DFT results

## clean adatom-bearing Si(111)-2×2, band of the bend of SiH bonded to three Si (2 modes per cell) at the reacting site after the step SiH2Cl2(g) → SiHCl2* + H* (at an adatom and the nearest rest atom (bare Si and bare Si)), 1.5 nm² per periodic cell
PBEsol results
remark: not checked against measurements; the product may have lower forms
IR intensity per cell with the field normal to the surface: 0.0 km/mol

## β-Si₃N₄(0001) with 6.0 NH₂/nm² and 6.0 NH/nm², band of the symmetric N-H stretch of weakly hydrogen-bonded NH2 bonded to Si (one mode per cell) at the reacting site before the step N-H* + B2H6 → N-B2H5* + H2, 1.5 nm² per periodic cell
rev-vdW-DF2 results
remark: not checked against measurements
IR intensity per cell with the field normal to the surface: 0.1 km/mol

## α-cristobalite SiO2(101) with 4.9 single silanols per nm², band of the O-H stretch of OH bonded to Hf and Si (one mode per cell) at the reacting site after the step O-H* + Hf(OEt)4 → O-Hf(OEt)3* + EtOH, 1.6 nm² cell
PBEsol results
remark: not checked against measurements; the product may have lower forms
IR intensity per cell with the field normal to the surface: 75 km/mol

## hydroxylated monoclinic HfO2(-111), with 2.3 terminal OH and 2.3 bridging OH per nm², band of the symmetric Mo-F stretch of F bonded to Mo (one mode per cell) at the reacting site after the step O-MoF5* + H2O → O-MoF4(OH)* + HF (earlier: MoF6 binds at O-H and loses F as HF), 1.3 nm² cell
PBEsol results
remark: not checked against measurements; other bonds also changed, which the equation doesn't show; the product may have lower forms; rough, from few k-points
sum of the two in-plane components of the infrared intensity per cell: 72 km/mol

## amorphous InGaZnO₄ surface with 6.9 OH groups per nm², band of the W-F stretch of F bonded to W (the 2nd highest in wavenumber of 3 such; one mode per cell) at the reacting site before the step O-WF5* + H2O → O-WF4(OH)* + HF (earlier: WF6 binds at O-H and loses F as HF), 1.2 nm² per periodic cell
r2SCAN+rVV10 results
remark: not checked against measurements; one small patch, and a learned potential made the glass
IR intensity per cell with the field normal to the surface: 23 km/mol

## adsorbate-free Mo(110), band of the antisymmetric C-H stretch of CH2 bonded to C and three Mo (one mode per cell) at the reacting site after the step ZnEt2 → ZnEt* + Et*, 1.1 nm² per periodic cell
rev-vdW-DF2 results
remark: not checked against measurements; the product may have lower forms
IR intensity per cell with the field normal to the surface: 0.0 km/mol

## bare Ru(0001), band of the antisymmetric N-H stretch of NH2 bonded to two Ru (one mode per cell) at the reacting site after the step NH3 → NH2* + H* (NH3 dissociates at a bond to H), 1.0 nm² cell
rev-vdW-DF2 results
remark: not checked against measurements; the product may have lower forms
IR intensity per cell with the field normal to the surface: 0.1 km/mol

## hydroxylated α-Al2O3(0001), with 15.3 bridging OH per nm², band of the symmetric C-H stretch of CH3 bonded to Al (5 modes per cell) at the reacting site after the step O-SiMe3* + Al2Me6 → O-Al2Me5* + SiMe4 (earlier: SiMe3(NMe2) binds at O-H and loses NMe2 as HNMe2), 1.4 nm² cell
PBEsol results
remark: not checked against measurements; the product may have lower forms
IR intensity per cell with the field normal to the surface: 13 km/mol